Simulation summary

We ran PET-OMAD-S (machine-learned potential) on YAl2Hf3C5N (P1) and found that its Hill shear modulus is 92.66 GPa, its VRH Young's modulus is 232.8 GPa, its Voigt-Reuss-Hill Poisson ratio ν_VRH is 0.256, its longitudinal sound velocity v_l (polycrystalline) is 5.729 km/s, its transverse sound velocity v_t of the polycrystalline aggregate is 3.280 km/s and its Debye characteristic temperature from elastic data is 472.8 K. We ran r2SCAN on Ca3Ni2O5 (Cmmm) and found that its formation energy per atom is -2.29 eV/atom. When Pb6S5Se (C2/m) (+1.6% uniaxial strain along [100]) is calculated with mBEEF, the calculated band gap is 0.71 eV. We ran DD-RSH-CAM+SOC on C2H4N2S2 (P2_1/c) and found that its calculated band gap is 4.48 eV. When ReS6Se2Ta3 (Imm2) (-3% (010) biaxial strain) is calculated with r2SCAN+D3(BJ), the longest Ta–X distance (X = first-shell neighbor) is 2.558 Å and the out-of-plane strain ε_⊥ for the (010) orientation is 1.594 %. We ran r2SCAN on WMo2VO8 (P2/m) and found that its calculated band gap is 0.00 eV. When BeZn2SSe2 (Imm2) is calculated with PBEsol, the transverse sound velocity v_t of the polycrystalline aggregate is 2.772 km/s and the Debye characteristic temperature from elastic data is 342.4 K. We ran HSE06 on Au6Sn5 (C2/c) (+1.5% (001) biaxial strain) and found that its average volume per atom is 22.7 A^3/atom. We ran GW (G0W0 from PBE) on Al5As4InP2 (P3m1) ([1-100] axis strained by +2%, remaining dimensions unchanged) and found that its calculated band gap is 1.37 eV. When CoH6K2Zn (P-3m1) is calculated with N12-SX, the magnetic moment per atom is 0.10 μB per atom. When AuBa2S6Sc (Fm-3m) is calculated with PBEsol, the electronic DOS in a window of about ±0.2 eV centered on the Fermi energy is 0.559 states/eV per atom. We ran HSE06+D3(BJ) on IOPu (P4/nmm) (remark: doubtful) and found that its calculated band gap is 1.92 eV. When KBiSn2O6 (R3) is calculated with LDA+U, the average volume per atom is 13.2 A^3/atom. When Ge2NiRu2 (P4/mbm) (pressure: 5 GPa) is calculated with r2SCAN, the electronic DOS in a window of about ±0.2 eV centered on the Fermi energy is 0.768 states/eV per atom. We ran PET-OMAD-S (machine-learned potential) on Y2WMoGe2C (Cm) (-3% uniaxial strain along [001]) and found that its E_strain is 5.967 meV atom⁻¹ and its uniaxial stress (tension positive) is -3.908 GPa. When Hf2Se4Te2Zr (C2/m) is calculated with LDA, the electronic DOS in a window of about ±0.2 eV centered on the Fermi energy is 0.164 states/eV per atom.